Relaxed structures from a DFT study of these cases:
- C on Si's site with added F near the interface of nitrided SiO2 on the polar faces of 4H-SiC
- C on Si's site near the interface of nitrided SiO2 on the polar faces of 4H-SiC

They can include metastable forms and reference structures, such as a clean host or a free molecule. Learned potentials proposed many of the starting structures, and made any amorphous part.

A periodic cell (C84FH3N13O62Si121, charge -1), relaxed in r2SCAN:
284
Lattice="11.0972 0 0 -0.4268 11.089 0 -0.4669 -0.38 26.8402" pbc="T T T"
C 7.989 0.707 0.543
C 2.028 2.063 0.72
C 3.289 7.288 0.695
C 0.211 7.952 0.683
C 10.132 2.943 0.798
C 6.341 6.519 0.757
N 5.007 1.382 0.92
C 1.219 5.062 0.864
N 8.377 8.79 0.882
N 5.408 9.569 0.863
N 2.452 10.254 0.94
N 10.546 10.975 0.895
N 7.096 3.614 0.968
N 4.195 4.289 0.971
N 9.253 5.828 1
Si 9.732 1.139 1.312
Si 5.029 7.856 1.285
Si 1.997 8.554 1.331
Si 10.048 9.293 1.296
Si 7.106 10.011 1.256
Si 1.579 0.327 1.367
Si 6.683 1.908 1.352
Si 3.761 2.593 1.367
Si 0.766 3.337 1.43
Si 8.778 4.141 1.433
Si 5.844 4.781 1.441
Si 2.947 5.518 1.433
Si 8.051 7.08 1.404
Si 4.142 10.762 1.364
Si -0.155 6.254 1.467
C 1.581 0.383 3.249
C 9.686 1.14 3.21
C 6.713 1.863 3.239
C 4.996 7.778 3.197
C 1.996 8.501 3.224
C 10.129 9.244 3.205
C 7.132 10.034 3.18
C 4.146 10.739 3.246
C 3.716 2.597 3.258
C 0.748 3.34 3.291
C 8.833 4.095 3.295
C 5.858 4.834 3.302
C 2.886 5.568 3.295
C -0.117 6.293 3.313
C 7.982 7.062 3.275
Si 8.841 10.493 3.846
Si 6.281 0.147 3.878
Si 3.291 0.875 3.894
Si 0.303 1.61 3.887
Si 8.409 2.36 3.89
Si 5.429 3.096 3.903
Si 2.456 3.834 3.918
Si 10.549 4.567 3.924
Si 7.559 5.335 3.925
Si 4.586 6.069 3.911
Si 1.594 6.792 3.91
Si 9.692 7.544 3.906
Si 6.702 8.303 3.862
Si 3.714 9.012 3.865
Si 0.725 9.743 3.873
C 8.84 10.488 5.747
C 6.282 0.147 5.774
C 3.296 0.881 5.781
C 0.303 1.615 5.771
C 8.414 2.361 5.778
C 5.436 3.102 5.787
C 2.451 3.841 5.795
C 10.55 4.576 5.796
C 7.559 5.332 5.801
C 4.583 6.071 5.794
C 1.59 6.797 5.793
C 9.69 7.543 5.787
C 6.698 8.29 5.767
C 3.716 9.011 5.767
C 0.731 9.742 5.763
Si 1.586 0.377 6.396
Si 9.692 1.119 6.391
Si 6.711 1.869 6.418
Si 3.731 2.608 6.415
Si 0.738 3.343 6.41
Si 8.835 4.093 6.41
Si 5.854 4.833 6.429
Si 2.878 5.571 6.422
Si -0.125 6.31 6.412
Si 7.982 7.058 6.422
Si 4.998 7.793 6.423
Si 2.012 8.52 6.421
Si 10.122 9.265 6.409
Si 7.134 10.007 6.407
Si 4.149 10.738 6.41
C 1.59 0.374 8.265
C 9.691 1.118 8.261
C 6.71 1.874 8.304
C 3.737 2.614 8.286
C 0.738 3.346 8.282
C 8.829 4.1 8.278
C 5.849 4.835 8.315
C 2.878 5.573 8.296
C -0.131 6.316 8.281
C 7.983 7.056 8.309
C 4.997 7.79 8.31
C 2.011 8.521 8.307
C 10.124 9.27 8.291
C 7.134 10.006 8.295
C 4.152 10.739 8.296
Si -0.114 -0.093 8.925
Si 7.992 0.64 8.935
Si 5 1.377 8.941
Si 2.037 2.087 8.892
Si 10.098 2.849 8.869
Si 7.133 3.605 8.941
Si 1.164 5.103 8.898
Si 9.27 5.818 8.937
Si 0.297 8.031 8.946
Si 8.421 8.784 8.946
Si 2.443 10.246 8.943
Si 4.142 4.338 8.959
Si 6.276 6.562 8.957
Si 3.289 7.293 8.968
Si 5.429 9.508 8.952
C 2.041 2.06 10.735
C 10.089 2.851 10.716
C -0.12 -0.075 10.804
C 7.992 0.648 10.83
C 4.996 1.381 10.835
C 7.138 3.613 10.834
C 1.162 5.111 10.759
C 9.271 5.816 10.838
C 0.281 8.015 10.833
C 8.435 8.795 10.825
C 2.459 10.24 10.823
C 4.139 4.341 10.868
C 6.278 6.565 10.856
C 3.273 7.293 10.865
C 5.432 9.499 10.852
Si 0.747 3.327 11.156
Si 9.719 1.153 11.431
Si 6.702 1.884 11.444
Si 8.87 4.078 11.441
Si 8.004 7.081 11.447
Si 1.581 0.317 11.515
Si 3.682 2.599 11.462
Si 5.859 4.839 11.484
Si 2.837 5.572 11.498
Si -0.119 6.294 11.488
Si 4.972 7.773 11.504
Si 1.947 8.558 11.5
Si 10.181 9.311 11.489
Si 7.149 10.006 11.459
Si 4.147 10.736 11.459
C 0.745 3.31 12.883
C 0.734 9.806 13.248
C 9.738 1.185 13.333
C 6.691 1.896 13.314
C 8.027 7.107 13.323
C 1.575 0.284 13.435
C 3.662 2.605 13.378
C 8.903 4.064 13.362
C 5.895 4.853 13.399
C 2.8 5.561 13.449
C 4.931 7.758 13.438
C 1.852 8.63 13.374
C 10.287 9.369 13.381
C 7.17 10.019 13.352
C 4.156 10.723 13.355
C -0.132 6.263 13.451
Si 6.286 0.162 13.944
Si 0.39 1.786 13.893
Si 8.419 2.367 13.93
Si 2.206 3.753 13.902
Si -0.365 4.374 13.908
Si 7.668 5.358 13.917
Si 3.611 9.033 13.949
Si 3.298 0.848 14.004
Si 5.412 3.131 13.984
Si 9.745 7.652 13.982
Si 6.697 8.293 13.979
Si 8.908 10.556 13.959
Si 4.534 5.991 14.062
Si 1.523 6.834 14.088
C 0.739 3.292 15.203
O 7.92 5.455 15.542
H 6.712 8.279 15.463
O 3.671 0.959 15.625
O 8.403 2.198 15.576
O 3.473 8.986 15.597
O 8.615 10.75 15.602
N 6.338 0.405 15.693
O 4.525 5.68 15.711
N 9.545 7.762 15.721
N 5.383 3.105 15.751
N 1.538 6.859 15.906
Si 7.961 0.749 16.193
Si 5.084 1.456 16.277
H 0.723 3.269 16.293
N 0.777 9.378 16.276
Si 8.974 6.293 16.43
Si 2.214 8.39 16.41
F 0.896 10.794 16.408
Si 4.99 4.484 16.728
O 10.327 5.384 16.703
Si 10.407 8.685 16.896
Si 0.563 6.201 17.219
O 6.085 5.16 17.737
O 7.95 0.844 17.782
O 3.891 3.896 17.821
O 8.199 6.747 17.753
O 4.948 1.506 17.904
O -0.099 7.537 17.895
O 2.767 8.178 17.907
O 9.644 9.613 17.973
Si 6.852 6.334 18.53
O 1.153 5.569 18.625
Si 3.986 2.544 18.724
O 5.936 7.664 18.718
O 0.246 0.603 18.889
O 2.524 1.88 18.902
Si 7.604 0.394 19.28
O 2.026 10.292 19.254
O 6.03 10.329 19.336
Si 9.959 10.451 19.312
Si 2.509 8.752 19.383
Si 1.738 0.636 19.522
Si 5.544 8.83 19.774
O 8.977 -0.179 19.883
O 7.42 5.801 19.943
Si 0.676 6.317 20.029
O 7.343 1.747 20.127
O 10.136 6.165 20.149
O 1.45 7.767 20.129
O 3.96 8.796 20.096
O 4.564 2.774 20.212
O -0.417 9.769 20.634
Si 8.783 5.5 20.763
O 8.887 3.872 20.882
O 1.527 0.755 21.143
O 6.275 8.437 21.155
Si 7.861 2.699 21.341
O 1.185 5.592 21.4
Si 5.077 2.599 21.728
O 6.49 3.381 21.897
Si 0.228 10.657 21.854
O 5.405 1.061 22.153
O 8.554 6.127 22.228
O 7.653 10.376 22.209
O 8.582 1.821 22.501
Si 6.627 9.184 22.527
O 3.934 3.105 22.739
O 10.559 0.144 22.762
O 1.235 9.87 22.851
Si 8.989 0.338 23.013
Si 1.277 5.763 22.999
O 5.321 9.803 23.243
O 2.33 6.908 23.439
Si 5.278 0.225 23.533
Si 7.718 6.58 23.51
O 7.309 8.129 23.497
O 1.805 4.366 23.591
O 6.394 5.663 23.673
O -0.116 6.129 23.723
O 3.72 0.194 23.888
Si 3.166 3.645 24.044
Si 2.034 10.334 24.189
O 8.656 0.027 24.586
O 4.582 7.291 24.663
O 6.154 0.858 24.763
O 4.196 4.652 24.777
Si 5.288 5.838 24.828
O 8.627 6.505 24.824
Si 2.987 7.498 24.785
O 2.575 9.033 24.953
O 2.647 2.507 25.068
Si 10.127 6.044 25.097
O 1.506 0.114 25.151
O -0.055 2.144 25.21
O 8.268 2.377 25.347
Si 7.609 0.869 25.514
O 10.002 4.46 25.457
Si 1.419 1.64 25.693
Si 9.738 2.907 25.824
O 2.539 6.674 26.118
O -0.285 7.147 26.11
O 6.118 5.862 26.205
H 0.801 4.687 26.615

A periodic cell (C84FH3N13O62Si121, charge -1), relaxed in r2SCAN:
284
Lattice="11.0972 0 0 -0.4268 11.089 0 -0.4669 -0.38 26.8402" pbc="T T T"
C 7.988 0.709 0.544
C 2.03 2.066 0.713
C 3.289 7.295 0.693
C 0.211 7.957 0.686
C 10.132 2.947 0.796
C 6.341 6.523 0.756
N 5.009 1.386 0.923
C 1.218 5.066 0.862
N 8.378 8.795 0.886
N 5.409 9.574 0.865
N 2.454 10.258 0.94
N 10.548 10.979 0.896
N 7.098 3.616 0.969
N 4.197 4.293 0.971
N 9.253 5.833 1.003
Si 9.732 1.143 1.31
Si 5.03 7.861 1.284
Si 1.998 8.559 1.332
Si 10.049 9.297 1.299
Si 7.107 10.015 1.259
Si 1.581 0.332 1.364
Si 6.684 1.91 1.354
Si 3.762 2.596 1.365
Si 0.767 3.34 1.426
Si 8.78 4.144 1.432
Si 5.845 4.785 1.439
Si 2.947 5.523 1.428
Si 8.051 7.085 1.405
Si 4.143 10.766 1.365
Si -0.155 6.259 1.467
C 1.583 0.387 3.249
C 9.688 1.142 3.212
C 6.715 1.865 3.242
C 4.998 7.783 3.197
C 1.997 8.506 3.227
C 10.13 9.248 3.208
C 7.133 10.038 3.186
C 4.147 10.742 3.25
C 3.718 2.6 3.258
C 0.751 3.342 3.289
C 8.835 4.097 3.296
C 5.861 4.837 3.301
C 2.887 5.573 3.292
C -0.115 6.297 3.314
C 7.983 7.067 3.276
Si 8.842 10.496 3.85
Si 6.282 0.149 3.884
Si 3.293 0.878 3.896
Si 0.305 1.613 3.887
Si 8.412 2.361 3.892
Si 5.432 3.099 3.902
Si 2.459 3.838 3.914
Si 10.552 4.57 3.922
Si 7.562 5.338 3.924
Si 4.589 6.073 3.907
Si 1.596 6.796 3.909
Si 9.694 7.548 3.907
Si 6.703 8.307 3.865
Si 3.715 9.015 3.868
Si 0.727 9.747 3.877
C 6.282 0.146 5.784
C 3.298 0.883 5.786
C 0.307 1.616 5.774
C 8.419 2.359 5.781
C 5.441 3.104 5.787
C 2.455 3.846 5.793
C 10.555 4.579 5.796
C 7.565 5.336 5.8
C 4.589 6.076 5.79
C 1.593 6.802 5.793
C 9.692 7.548 5.787
C 6.699 8.294 5.771
C 3.716 9.014 5.773
C 0.732 9.746 5.771
C 8.841 10.489 5.753
Si 1.588 0.38 6.403
Si 9.697 1.118 6.397
Si 6.714 1.869 6.421
Si 3.736 2.611 6.412
Si 0.742 3.345 6.406
Si 8.839 4.094 6.407
Si 5.86 4.837 6.424
Si 2.885 5.578 6.414
Si -0.124 6.316 6.409
Si 7.984 7.063 6.423
Si 4.999 7.796 6.427
Si 2.013 8.524 6.426
Si 10.122 9.268 6.415
Si 7.136 10.008 6.417
Si 4.147 10.738 6.421
C 1.593 0.376 8.279
C 9.699 1.113 8.271
C 6.715 1.872 8.306
C 3.745 2.618 8.284
C 0.745 3.349 8.278
C 8.834 4.098 8.273
C 5.858 4.838 8.306
C 2.889 5.583 8.284
C -0.131 6.322 8.277
C 7.987 7.062 8.31
C 4.997 7.794 8.317
C 2.01 8.524 8.318
C 10.127 9.271 8.302
C 7.139 10.004 8.31
C 4.146 10.737 8.316
Si -0.107 -0.1 8.943
Si 7.998 0.639 8.945
Si 5.006 1.377 8.945
Si 2.046 2.094 8.884
Si 10.101 2.848 8.865
Si 7.137 3.604 8.938
Si 4.153 4.348 8.944
Si 1.175 5.114 8.875
Si 9.268 5.817 8.931
Si 6.28 6.565 8.957
Si 3.289 7.3 8.975
Si 0.297 8.034 8.957
Si 8.428 8.783 8.964
Si 5.431 9.509 8.965
Si 2.435 10.242 8.97
C 2.063 2.092 10.739
C 10.097 2.845 10.709
C 1.182 5.131 10.716
C -0.096 -0.097 10.841
C 8.007 0.645 10.839
C 5.002 1.378 10.837
C 7.141 3.608 10.827
C 4.156 4.359 10.839
C 9.265 5.807 10.819
C 6.28 6.57 10.846
C 3.275 7.301 10.886
C 0.281 8.017 10.851
C 8.441 8.789 10.861
C 5.431 9.504 10.864
C 2.423 10.233 10.88
Si 0.747 3.365 11.123
Si 9.734 1.149 11.448
Si 6.713 1.881 11.448
Si 8.87 4.073 11.436
Si 1.596 0.413 11.488
Si 3.727 2.635 11.452
Si 5.871 4.846 11.479
Si 2.848 5.565 11.499
Si -0.126 6.265 11.47
Si 8.002 7.058 11.474
Si 4.984 7.775 11.518
Si 1.951 8.503 11.547
Si 10.159 9.276 11.54
Si 7.151 10.008 11.484
Si 4.142 10.734 11.482
C 0.753 3.432 12.834
C 9.782 1.188 13.347
C 6.705 1.887 13.316
C 3.752 2.699 13.348
C 8.893 4.046 13.35
C 8.017 7.055 13.33
C 1.681 0.76 13.413
C 5.912 4.864 13.385
C 2.827 5.53 13.425
C -0.159 6.177 13.36
C 4.94 7.763 13.429
C 1.83 8.449 13.443
C 10.229 9.257 13.443
C 7.181 10.017 13.367
C 4.14 10.729 13.377
Si 0.368 1.995 13.849
Si -0.386 4.414 13.85
Si 8.432 2.355 13.928
Si 2.231 3.795 13.869
Si 7.66 5.342 13.921
Si 6.292 0.151 13.956
Si 3.428 1.007 13.977
Si 5.465 3.17 13.982
Si 9.799 7.55 13.992
Si 6.717 8.268 13.987
Si 3.59 9.004 13.957
Si 8.936 10.538 13.983
Si 4.542 5.993 14.053
Si 1.47 6.713 14.08
C 0.457 8.717 14.245
F 1.256 -0.137 14.448
C 0.748 3.373 15.159
H 6.699 8.266 15.469
O 3.674 1.028 15.613
O 8.418 2.191 15.571
O 7.888 5.372 15.555
O 3.453 8.881 15.583
O 8.609 10.741 15.609
N 6.336 0.413 15.701
N 5.417 3.122 15.75
O 4.567 5.692 15.701
N 9.44 7.666 15.699
N 0.652 9.117 15.717
N 1.631 6.631 15.885
Si 7.965 0.749 16.192
H 0.725 3.32 16.246
Si 5.099 1.485 16.285
Si 2.096 8.3 16.266
Si 8.95 6.213 16.438
Si 5.002 4.496 16.726
O 10.315 5.322 16.715
Si 10.446 8.608 16.722
Si 0.583 6.126 17.183
O 7.943 0.866 17.778
O 3.884 3.906 17.801
O 6.077 5.141 17.77
O 8.228 6.656 17.793
O -0.033 7.524 17.784
O 2.497 8.375 17.811
O 9.818 9.606 17.84
O 4.93 1.52 17.905
O 1.141 5.547 18.63
Si 6.861 6.31 18.552
Si 3.984 2.573 18.727
O 5.975 7.663 18.686
O 0.259 0.615 18.839
O 2.513 1.942 18.945
Si 10.01 10.412 19.214
Si 7.622 0.347 19.26
Si 2.434 8.807 19.341
O 6.004 10.327 19.302
O 2.052 10.379 19.383
Si 1.711 0.706 19.558
Si 5.518 8.822 19.718
O 8.558 10.76 19.768
O 3.927 8.733 19.95
O 7.393 5.801 19.99
Si 0.659 6.326 20.009
O 7.413 1.68 20.15
O 10.118 6.179 20.131
O 1.416 7.785 20.098
O 4.598 2.795 20.205
O -0.386 9.778 20.578
Si 8.784 5.489 20.76
O 8.906 3.859 20.852
O 6.19 8.452 21.137
O 1.414 0.845 21.164
Si 7.903 2.677 21.336
O 1.168 5.619 21.392
Si 5.103 2.6 21.722
Si 0.204 10.659 21.827
O 6.529 3.356 21.89
O 5.408 1.057 22.145
O 8.58 6.082 22.244
O 7.593 10.409 22.16
O 8.636 1.822 22.508
Si 6.593 9.194 22.494
O 3.969 3.116 22.74
O 10.521 0.038 22.775
O 1.257 9.899 22.803
Si 8.964 0.313 23.003
Si 1.279 5.772 22.988
O 5.312 9.804 23.263
O 2.337 6.911 23.434
O 7.327 8.138 23.427
Si 5.274 0.233 23.533
Si 7.726 6.588 23.494
O 1.819 4.369 23.56
O 6.395 5.682 23.671
O -0.105 6.13 23.735
O 3.716 0.214 23.884
Si 3.177 3.655 24.031
Si 2.028 10.35 24.161
O 8.617 -0.001 24.572
O 4.582 7.308 24.671
O 6.14 0.874 24.766
O 4.195 4.669 24.775
Si 5.289 5.853 24.826
O 8.628 6.54 24.817
Si 2.984 7.513 24.779
O 2.562 9.046 24.93
O 1.499 0.126 25.128
O 2.65 2.522 25.06
Si 10.12 6.055 25.096
O -0.052 2.161 25.205
O 8.273 2.363 25.343
Si 7.599 0.864 25.51
O 9.977 4.47 25.456
Si 1.423 1.65 25.68
Si 9.735 2.912 25.819
O 2.534 6.694 26.115
O -0.288 7.151 26.116
O 6.12 5.869 26.204
H 0.797 4.694 26.612

A periodic cell (C84FH3N13O62Si121, charge +1), relaxed in r2SCAN:
284
Lattice="11.0972 0 0 -0.4268 11.089 0 -0.4669 -0.38 26.8402" pbc="T T T"
C 7.988 0.706 0.541
C 2.027 2.062 0.717
C 3.289 7.287 0.689
C 0.211 7.951 0.677
C 10.131 2.943 0.794
C 6.342 6.517 0.751
N 5.007 1.381 0.92
C 1.218 5.061 0.862
N 8.376 8.789 0.881
N 5.407 9.569 0.861
N 2.452 10.253 0.94
N 10.546 10.974 0.895
N 7.096 3.611 0.969
N 4.195 4.287 0.971
N 9.252 5.827 1.001
Si 7.105 10.011 1.244
Si 9.731 1.139 1.301
Si 6.682 1.906 1.344
Si 5.03 7.855 1.271
Si 1.997 8.553 1.32
Si 10.048 9.292 1.284
Si 1.578 0.327 1.355
Si 3.759 2.592 1.356
Si 0.766 3.335 1.421
Si 8.778 4.139 1.423
Si 5.843 4.78 1.431
Si 2.947 5.517 1.422
Si 8.051 7.079 1.394
Si 4.141 10.761 1.353
Si -0.155 6.253 1.457
C 1.58 0.382 3.247
C 9.685 1.138 3.208
C 6.711 1.861 3.238
C 4.996 7.776 3.193
C 1.996 8.5 3.222
C 10.128 9.242 3.203
C 7.131 10.032 3.179
C 4.145 10.737 3.244
C 3.715 2.596 3.256
C 0.748 3.338 3.29
C 8.832 4.093 3.294
C 5.857 4.832 3.3
C 2.885 5.567 3.292
C -0.117 6.291 3.311
C 7.981 7.061 3.273
Si 6.701 8.302 3.849
Si 8.839 10.491 3.833
Si 6.28 0.145 3.867
Si 3.291 0.874 3.881
Si 0.302 1.609 3.874
Si 8.408 2.358 3.879
Si 5.428 3.094 3.892
Si 2.456 3.833 3.905
Si 10.548 4.565 3.912
Si 7.558 5.333 3.913
Si 4.585 6.068 3.898
Si 1.593 6.79 3.897
Si 9.691 7.542 3.893
Si 3.714 9.01 3.851
Si 0.724 9.741 3.86
C 8.839 10.485 5.745
C 6.281 0.144 5.774
C 3.295 0.879 5.78
C 0.302 1.613 5.77
C 8.413 2.358 5.776
C 5.434 3.1 5.786
C 2.45 3.84 5.795
C 10.549 4.573 5.795
C 7.558 5.331 5.8
C 4.581 6.069 5.792
C 1.589 6.794 5.792
C 9.689 7.54 5.785
C 6.697 8.288 5.766
C 3.715 9.009 5.765
C 0.73 9.74 5.762
Si 1.585 0.376 6.375
Si 9.69 1.117 6.375
Si 6.71 1.867 6.403
Si 3.731 2.607 6.4
Si 0.737 3.341 6.394
Si 8.834 4.09 6.395
Si 5.853 4.831 6.414
Si 2.877 5.569 6.407
Si -0.127 6.306 6.395
Si 7.98 7.056 6.407
Si 4.996 7.79 6.408
Si 2.011 8.517 6.4
Si 10.119 9.262 6.388
Si 7.132 10.004 6.391
Si 4.148 10.736 6.394
C 1.588 0.373 8.262
C 9.69 1.114 8.261
C 6.709 1.872 8.301
C 3.735 2.613 8.287
C 0.737 3.344 8.284
C 8.828 4.097 8.275
C 5.847 4.832 8.313
C 2.878 5.572 8.297
C -0.132 6.311 8.279
C 7.982 7.054 8.311
C 4.994 7.787 8.312
C 2.01 8.518 8.306
C 10.123 9.266 8.289
C 7.133 10.002 8.296
C 4.151 10.736 8.297
Si -0.118 -0.096 8.896
Si 7.988 0.638 8.921
Si 5.001 1.377 8.926
Si 2.036 2.087 8.866
Si 10.094 2.847 8.854
Si 7.131 3.603 8.928
Si 4.143 4.337 8.946
Si 1.164 5.1 8.884
Si 9.267 5.812 8.922
Si 6.273 6.557 8.944
Si 3.288 7.29 8.947
Si 0.295 8.024 8.917
Si 8.419 8.781 8.924
Si 5.429 9.504 8.937
Si 2.442 10.245 8.913
C 2.045 2.073 10.739
C 10.086 2.845 10.71
C -0.109 -0.089 10.807
C 7.991 0.644 10.825
C 4.995 1.38 10.829
C 7.135 3.611 10.83
C 1.162 5.108 10.756
C 9.27 5.811 10.832
C 0.285 8.017 10.833
C 8.43 8.791 10.838
C 5.43 9.496 10.848
C 2.441 10.241 10.826
C 4.138 4.342 10.868
C 6.275 6.562 10.851
C 3.273 7.29 10.88
Si 0.729 3.335 11.15
Si 1.594 0.383 11.412
Si 9.708 1.155 11.418
Si 6.703 1.886 11.437
Si 8.863 4.072 11.433
Si 7.997 7.062 11.442
Si 1.975 8.53 11.432
Si 10.145 9.287 11.416
Si 4.159 10.74 11.446
Si 3.701 2.606 11.461
Si 5.86 4.836 11.481
Si 2.833 5.557 11.501
Si -0.125 6.275 11.477
Si 4.986 7.771 11.503
Si 7.139 10.014 11.457
C 0.741 3.29 12.879
C 9.727 1.183 13.32
C 6.687 1.896 13.309
C 8.028 7.105 13.313
C 4.173 10.725 13.341
C 3.652 2.591 13.376
C 8.898 4.058 13.358
C 5.891 4.851 13.399
C -0.136 6.24 13.442
C 4.928 7.757 13.432
C 1.808 8.687 13.374
C 10.355 9.378 13.4
C 7.178 10.015 13.351
C 1.558 0.193 13.476
C 2.792 5.558 13.451
C 0.73 9.788 13.566
Si 0.352 1.778 13.891
Si 8.404 2.369 13.931
Si 2.2 3.736 13.907
Si -0.378 4.349 13.908
Si 7.665 5.353 13.92
Si 3.637 9.05 13.93
Si 6.299 0.17 13.951
Si 3.334 0.832 14.008
Si 5.414 3.129 13.996
Si 9.746 7.614 13.972
Si 6.7 8.29 13.985
Si 8.892 10.58 13.962
Si 4.533 5.984 14.072
Si 1.502 6.803 14.092
C 0.735 3.25 15.202
O 7.931 5.471 15.535
H 6.711 8.276 15.466
O 3.674 0.947 15.619
O 8.41 2.19 15.569
O 3.448 8.978 15.557
O 8.621 10.751 15.594
N 6.339 0.406 15.693
O 4.513 5.676 15.709
N 9.54 7.799 15.689
N 5.379 3.105 15.752
N 1.527 6.897 15.879
Si 7.962 0.75 16.21
N 0.758 9.431 16.163
Si 5.085 1.459 16.293
H 0.714 3.21 16.291
Si 8.969 6.325 16.428
Si 2.197 8.419 16.405
F 0.903 10.825 16.45
Si 4.998 4.491 16.744
O 10.334 5.426 16.672
Si 10.395 8.731 16.871
Si 0.558 6.238 17.222
O 6.108 5.182 17.712
O 8.194 6.799 17.733
O 7.948 0.845 17.788
O 3.904 3.904 17.828
O 4.936 1.508 17.907
O -0.091 7.594 17.856
O 2.726 8.243 17.894
O 9.673 9.677 17.941
Si 6.857 6.358 18.532
O 1.157 5.609 18.608
Si 3.99 2.557 18.748
O 5.928 7.676 18.712
O 0.241 0.647 18.904
O 2.523 1.908 18.913
Si 7.601 0.398 19.298
O 2.016 10.327 19.26
O 6.02 10.34 19.327
Si 9.969 10.482 19.318
Si 2.495 8.79 19.398
Si 1.732 0.673 19.55
Si 5.54 8.841 19.777
O 8.971 -0.197 19.876
O 7.442 5.809 19.922
Si 0.684 6.326 20.045
O 7.358 1.758 20.126
O 10.147 6.172 20.131
O 1.441 7.785 20.115
O 3.953 8.807 20.081
O 4.585 2.784 20.219
O -0.401 9.787 20.622
Si 8.795 5.506 20.764
O 8.898 3.881 20.878
O 1.523 0.777 21.165
O 6.272 8.445 21.152
Si 7.876 2.708 21.349
O 1.203 5.599 21.399
Si 5.092 2.606 21.743
O 6.504 3.39 21.902
Si 0.231 10.662 21.865
O 5.417 1.067 22.154
O 8.559 6.145 22.217
O 7.638 10.391 22.203
O 8.599 1.827 22.501
Si 6.622 9.192 22.529
O 3.943 3.111 22.743
O 10.554 0.13 22.767
O 1.243 9.868 22.846
Si 8.986 0.339 23.015
Si 1.29 5.766 23.004
O 5.311 9.803 23.239
O 2.344 6.912 23.437
Si 5.276 0.227 23.532
Si 7.721 6.59 23.505
O 7.312 8.138 23.493
O 1.813 4.367 23.591
O 6.399 5.67 23.667
O -0.108 6.132 23.716
O 3.717 0.203 23.881
Si 3.174 3.647 24.048
Si 2.039 10.335 24.188
O 8.653 0.025 24.587
O 4.591 7.294 24.681
O 6.149 0.858 24.766
O 4.203 4.654 24.784
Si 5.297 5.838 24.826
O 8.633 6.51 24.817
Si 2.995 7.503 24.786
O 2.584 9.037 24.955
O 2.652 2.51 25.073
Si 10.131 6.046 25.087
O 1.507 0.112 25.15
O -0.056 2.144 25.206
O 8.266 2.379 25.347
Si 7.606 0.871 25.508
O 10.004 4.464 25.457
Si 1.42 1.641 25.683
Si 9.738 2.909 25.814
O 2.534 6.677 26.115
O -0.282 7.145 26.108
O 6.132 5.853 26.204
H 0.798 4.685 26.612
